Calculated properties

Task: estimate the DFT (r2SCAN) result for Rb5Cd2As3 (space group No. 139).
Answer: density 4.395 g/cm³, mean distance to the nearest neighbour 3.278 Å, lattice constant a 5.157 Å, lattice constant c 24.92 Å and mean distance from the Rb site to its first shell of neighbours 3.622 Å

Task: estimate the DFT (r2SCAN) result for HfZrSe4 (space group Cmmm).
Answer: density 6.168 g/cm³, mean distance to the nearest neighbour 2.633 Å, lattice constant a 9.049 Å, lattice constant b 9.057 Å, lattice constant c 3.847 Å and mean distance from the Se site to its 3 nearest neighbours 2.665 Å

Task: estimate the DFT (PBE) result for NbMoN2 (space group P-3m1).
Answer: density 8.616 g/cm³, mean distance to the nearest neighbour 2.197 Å, lattice constant a 2.894 Å, lattice constant c 5.764 Å and mean distance from the Nb site to its 6 nearest neighbours 2.225 Å

Q: What does DFT (PBE) give for ZrGeSi2O8 (space group No. 6)?
A: The density is 4.993 g/cm³, the mean distance to the nearest neighbour is 1.853 Å, the lattice constant a is 4.430 Å, the lattice constant b is 2.889 Å, the lattice constant c is 9.042 Å and the β of the conventional cell is 90.01 °.

Task: estimate the DFT (PBE) result for In3P2As (space group No. 119).
Answer: density 4.884 g/cm³ and mean distance to the nearest neighbour 2.597 Å

Task: estimate the DFT (PBE) result for rutile VO2 (space group P42/mnm).
Answer: density 4.612 g/cm³, mean distance to the nearest neighbour 1.923 Å, lattice constant a 4.586 Å, lattice constant c 2.840 Å and mean distance from the V site to its 6 nearest neighbours 1.931 Å
When it is measured, the density is 4.65 g/cm³ (C4 (rutile type)) and a = 4.54 Å (rutile, X-ray diffraction).

Task: estimate the DFT (PBE) result for cubic PbZrO3 (space group Pm-3m).
Answer: density 7.848 g/cm³, lattice constant a 4.185 Å and mean distance from the Zr site to its 6 nearest neighbours 2.092 Å
As measured, it has a density of 7.9826 g/cm³ (cubic perovskite, 520 K, X-ray density from lattice constant) and a = 4.16 Å (cubic perovskite, paraelectric, 523 K).

Q: What does DFT (PBEsol) give for MnTe (space group No. 63) (remark: doubtful)?
A: The density is 6.978 g/cm³, the mean distance to the nearest neighbour is 2.774 Å, the lattice constant a is 3.970 Å, the lattice constant c is 5.967 Å and the mean distance from the Mn site to its 8 nearest neighbours is 2.846 Å.
In experiments on MnTe (α, NiAs type, P63/mmc), the density is 6.14 g/cm³ (from older lattice constants, X-ray lattice constants).